First-principles data

Task: estimate the HSE result for zinc substituting for iron (Zn_Fe) in tetragonal molybdenum iron boride (Mo2FeB2) [P4/mbm] (1 in 6).
Answer: electronic DOS in a window of about ±0.4 eV centered on the Fermi energy 0.352 states/eV per atom, spin polarisation in the vicinity of the Fermi level 25.48 %, net magnetic moment of the simulation cell (spin only) 15.61 μ_B and maximum site-projected spin moment 3.044 μ_B

Task: estimate the r²SCAN result for a neutral titanium-on-germanium antisite defect (Ti_Ge) in hexagonal Ge2PtTi6 [P-62m] (27-atom cell, from the pure elements).
Answer: formation energy E_f 2.30 eV

Task: estimate the HSE result for W2RuPt [I4/mmm].
Answer: theoretical band gap 0.00 eV

Task: estimate the DFT-LDA result for a (100) slab of AlCaGa2Mg (about 11 Å thick, with Sn for the outermost Al).
Answer: vacuum work function 4.11 eV

Task: estimate the r²SCAN result for an orthorhombic Hf2N2TiZr(010) slab [Amm2] (11.2 Å film).
Answer: surface formation energy 2.44 J m⁻²

Task: estimate the GGA-PBEsol result for orthorhombic SiY3 [Pnma].
Answer: lowest zone-center optical phonon frequency (negative if imaginary) 49.83 cm^-1

Q: What does HSE give for a monoclinic Ca2O8SnTi2(110) slab [C2/m] (15.8 Å film) (remark: doubtful: it includes the strain energy of another functional's geometry)?
A: The surface formation energy is 0.87 J m⁻².

Task: estimate the GGA-PBEsol result for a neutral beryllium-on-aluminum antisite defect (Be_Al) in cubic AlBe4Co [F-43m] (48-atom cell, from the pure elements).
Answer: formation energy E_f 0.96 eV

Q: What does GGA-PBEsol give for a rhombohedral nickel subselenide(10-10) slab [R32] (8.6 Å film)?
A: The electronic DOS in a window of about ±0.2 eV centered on the Fermi energy is 0.629 states/eV per atom.

Q: What does r²SCAN give for monoclinic Br2Po2Th [C2/m]?
A: The theoretical minimum direct band gap is 0.397 eV.

Q: What does r²SCAN give for a tetragonal AgNiPt4(110) slab [P4/mmm] (5.8 Å film) (remark: doubtful)?
A: The vacuum work function is 5.27 eV.

Task: estimate the rVV10 result for tetragonal CaO4Ru [I4_1/amd].
Answer: maximum site-projected spin moment 0.998 μ_B